First-principles data

## C8H22I6N2Pb (space group P21/c)
r²SCAN+rVV10 results
EFG tensor eigenvalue V$_{zz}$ for N: 1.33 ×10²¹ V/m²
electric field gradient asymmetry η at the nitrogen nucleus: 0.30
absolute value of eQV_zz/h at the nitrogen nucleus: 0.657 MHz
N NQR frequency ν$_{NQR}$ (highest line): 0.543 MHz
EFG tensor eigenvalue V$_{zz}$ for Pb: -9.45 ×10²¹ V/m²
electric field gradient asymmetry η at the lead nucleus: 0.74

## CaIr$_4$Sn$_6$ (space group I-42m)
r²SCAN results
Ir 5d PDOS per atom integrated over occupied states: 8.2
centroid of the occupied Ir 5d PDOS (E$_F$ = 0): -3.31 eV
Sn 5s PDOS per atom integrated over occupied states: 1.4
centroid of the occupied Sn 5s PDOS (E$_F$ = 0): -8.17 eV
Sn 5p PDOS per atom integrated over occupied states: 2.6
centroid of the occupied Sn 5p PDOS (E$_F$ = 0): -3.90 eV

## K3NpZr2S6 (space group C2/m)
r²SCAN results
plasma energy: 1.46 eV
Fermi velocity v$_F$ (rms): 3.25 ×10⁵ m/s
product of electrical resistivity ρ and carrier mean free path λ: 77.4 ×10⁻¹⁶ Ω m²
minimum unscreened plasma frequency: 0.56 eV
maximum plasma frequency: 2.39 eV
figure of merit ρλ along the optimal transport axis: 29.3 ×10⁻¹⁶ Ω m²

## cesium monosilicide (space group I4$_1$/acd)
r²SCAN results
calculated E$_g$: 1.42 eV

## NaAlH$_3$BP$_2$O$_{10}$ (space group C2/c)
r²SCAN results
pressure coefficient of the band gap dE_g/dP: 86.0 meV/GPa
calculated dE_g/d ln V: -6.15 eV
calculated rate of change of the minimum vertical gap with the natural logarithm of volume: -6.15 eV
K: 71.6 GPa

## HfSnO$_4$ (space group I4$_1$md)
r²SCAN results
electron density-of-states effective mass: 0.35 mₑ
effective conduction band density of states (300 K): 5.2e+18 cm⁻³
ΔE to next CB: 0.74 eV
effective mass of a hole (m*$_h$): 1.9 mₑ
m$_{dh}$*: 1.8 mₑ
valence-band effective DOS at 300 K: 6.1e+19 cm⁻³

## Ni$_3$Zn$_2$Sn$_2$ (space group R3m)
r²SCAN results
ε$_1$ at 633 nm: -1.6
dielectric loss factor ε″ at 633 nm wavelength: 11

## ZnGaAl (space group I4mm)
r²SCAN results
closest Zn–Al contact distance: 2.75 Å
closest Zn–Ga contact distance: 2.82 Å

## rhombohedral RuLa2Ra4SbO12 (space group R-3m), 121Sb Mössbauer resonance
r²SCAN results
Sb isomer shift relative to InSb: 8.01 mm/s
e²qQ for Sb: 0.07 mm/s
EFG tensor eigenvalue V$_{zz}$ for Sb: -0.161 ×10²¹ V/m²
electric field gradient asymmetry η at the antimony nucleus: 0.19

## SrNiGeN (space group P4/nmm)
r²SCAN results
strontium 4d density of states at the Fermi energy per eV per strontium atom: 0.15
nickel 3d density of states at the Fermi energy per eV per nickel atom: 0.41
germanium 4s density of states at the Fermi energy per eV per germanium atom: 0.042
germanium 4p density of states at the Fermi energy per eV per germanium atom: 0.30
nitrogen 2p density of states at the Fermi energy per eV per nitrogen atom: 0.23

## RaTa$_2$V$_2$O$_{11}$ (space group R-3m)
r²SCAN results
m$_h$* (ab plane): 1.7 mₑ

## KFe3(HAsO4)2(AsO4)2 (space group C2/c)
r²SCAN+U shifted to the HSE06 gap results
zero-frequency electronic refractive index: 1.79
electronic dielectric constant: 3.19
refractive index at a wavelength of 589 nm: 1.83
Δn(λ → ∞): 0.041
optical birefringence at 589 nm: 0.041
Abbe's number: 24

## Mg$_3$RhAu (space group Cmcm)
r²SCAN results
mean atomic volume: 16.9 Å³ per atom

## Pd5Al3 (space group Pbam)
r²SCAN results
rigidity modulus: 54.0 GPa
Young's modulus (Y): 147 GPa
lateral contraction ratio ν: 0.36
crystallographic density D$_x$: 8.91 g/cm³
K: 175 GPa
universal anisotropy index A^U: 0.62
experiment: density 9.073 g/cm³ (X-ray)

## CuAu$_3$Ga$_2$ (space group Pmmn)
r²SCAN results
plasma energy: 6.27 eV
Fermi velocity v$_F$ (rms): 8.91 ×10⁵ m/s
product of electrical resistivity ρ and carrier mean free path λ: 11.7 ×10⁻¹⁶ Ω m²
minimum unscreened plasma frequency: 6.04 eV
maximum plasma frequency: 6.62 eV
figure of merit ρλ along the optimal transport axis: 11.3 ×10⁻¹⁶ Ω m²

## Sr$_2$Cu$_{16}$Zn (space group R3m)
r²SCAN results
worst-axis resistivity scaling figure of merit ρ$_0$ × λ: 18.1 ×10⁻¹⁶ Ω m²

## FeBe$_4$Al (space group F-43m)
r²SCAN results
EFG tensor eigenvalue V$_{zz}$ for Al: 0.28 ×10²¹ V/m²
electric field gradient asymmetry η at the aluminum nucleus: 0.00
absolute value of eQV_zz/h at the aluminum nucleus: 0.993 MHz
Al NQR frequency ν$_{NQR}$ (highest line): 0.298 MHz

## PrCoGe (space group P4/nmm)
r²SCAN results
Ge 4p PDOS per atom integrated over occupied states: 3.1
centroid of the occupied Ge 4p PDOS (E$_F$ = 0): -2.70 eV

## MnSc$_3$Hf$_3$N$_8$ (space group R-3m)
r²SCAN results
11 component of the elastic stiffness tensor in Voigt notation: 460 GPa
12 component of the elastic stiffness tensor in Voigt notation: 113 GPa
13 component of the elastic stiffness tensor in Voigt notation: 118 GPa
33 component of the elastic stiffness tensor in Voigt notation: 408 GPa
44 component of the elastic stiffness tensor in Voigt notation: 167 GPa
14 component of the elastic stiffness tensor in Voigt notation: -18.0 GPa

## Fe$_2$IrSi (space group F-43m)
r²SCAN results
Fe 3d PDOS per atom integrated over occupied states: 6.8
centroid of the occupied Fe 3d PDOS (E$_F$ = 0): -2.79 eV
Ir 5d PDOS per atom integrated over occupied states: 8.2
centroid of the occupied Ir 5d PDOS (E$_F$ = 0): -4.08 eV
Si 3p PDOS per atom integrated over occupied states: 3.1
centroid of the occupied Si 3p PDOS (E$_F$ = 0): -5.29 eV

## SrPd$_4$Bi$_{12}$ (space group Im-3)
r²SCAN+rVV10 results
D(E$_F$) with spin-orbit interaction: 0.42 per eV per atom

## HfAu$_6$In (space group C2/m)
r²SCAN results
shortest Au–Au bond length: 2.89 Å
closest Hf–Au contact distance: 2.91 Å
closest Au–In contact distance: 2.94 Å

## CuMg$_2$Nb$_2$O$_8$ (space group C2/c)
r²SCAN+U results
closest Nb–O contact distance: 1.83 Å
closest Cu–O contact distance: 1.92 Å
closest Mg–O contact distance: 1.98 Å

## Cs2SbHCl6 (space group Cm)
r²SCAN+rVV10 results
effective electron mass in the c direction: 0.35 mₑ
b-axis electron effective mass: 3.4 mₑ
electron effective mass m* parallel to the reciprocal axis a*: 3.5 mₑ